DFT results

Ni₃Fe₂ (C2/m) was studied in r2SCAN, where its weight gain in the first step of sulfur uptake equals 11.1 %.
Ni₇Fe (Fm-3m) was studied in r2SCAN, where its weight gain in the first step of sulfur uptake equals 18.3 %.
Ni7Pd (Fm-3m) was studied in r2SCAN, where its weight gain in the first step of sulfur uptake equals 27.5 %.
Within r2SCAN, Cu₅Pd₃ (Cmmm) is found to have a weight gain in the first step of sulfur uptake of 6.7 %.
Co₄MnTa (F-43m) was studied in r2SCAN, where its weight gain in the first step of sulfur uptake equals 18.1 %.
Co2C (Pnnm) was studied in r2SCAN, where its weight gain in the first step of sulfur uptake equals 49.4 %.
Fe₄Sr₂GeP₃ (P4mm) was studied in r2SCAN, where its weight gain in the first step of sulfur uptake equals 2.8 %.
Co₈Fe (I4/mmm) was studied in r2SCAN, where its weight gain in the first step of sulfur uptake equals 40.5 %.